Calculated properties

Crystal	Symmetry	Functional	Result
Zr3TiNb2Sb2	I4mm	PET-OMat-S (machine-learned potential)	incompressibility 117 GPa
TiW2Mn	F-43m	MACE-MPA-0 (machine-learned potential)	formation energy per atom -0.1 eV per atom